Simulation summary

Task: estimate the result of a mean-field microkinetic model on RPBE//rev-vdW-DF2 (worse than guessing on published processes) for Cu growth on Cu(111) by thermal ALD with Cu(hfac)2 and Al(CH3)3 pulses, in that order (doses: 10 Pa for 2 s then 100 Pa for 10 s, with 5 s purges, hfac: hexafluoroacetylacetonate) (remark: this model missed its lab check; the precursor already loosens a ligand as it lands; the model has no sink for the precursor's carbon, so any that stays limits growth; no growth of Cu, with solid C favoured; that may be false, as this functional puts deposition too far uphill).
Answer: net Cu growth per cycle at 300 °C 0.00 atoms/nm²